DFT results

SnSi3C2Ge2 (space group Pmm2), -0.75% uniaxial strain along [010] | PBEsol | volume 16.2 A^3/atom
tetragonal lead ruthenium tin oxide (PbRu2SnO6) (space group P4/mmm) | BLYP (remark: doubtful) | net magnetic moment μ 0.34 μB per atom
tetragonal Li4PbSe2I2 (space group P4/mmm), [100] axis strained uniaxially by +3.6% | PBE | strain energy per atom 3.422 meV per atom | σ_uniaxial (tensile > 0) 1.123 GPa
molybdenum selenide (MoSe2), nanosheet | r2SCAN | work function Φ 5.24 eV